## ordered Hg₀.₇₅Zn₀.₂₅S₀.₅Se₀.₅ (space group Cmm2, no. 35), ε_[100] = -2%, uniaxial
r2SCANh results
calculated electronic band gap: 0.56 eV

## Rh8Al5Ga3 (space group P1), P1 order with 50% unlike pairs
PET-OMAD-S+D3(BJ) (machine-learned potential) results
energy measured from that of the P1 ordering with an unlike-pair fraction of 58%: -0.794 meV per atom

## 2H delafossite CuAlO₂, +2.4% [112̄0] uniaxial strain, lateral dimensions fixed
PBEsol+DMFT results
largest persistent d-electron local moment in the paramagnet: 0.004 μB
max. d-shell μ_inst: 0.360 μB

## LuHI₂ (space group P6₃/mmc, no. 194)
vdW-DF results
m_h* (harmonic average over directions): 1.132 mₑ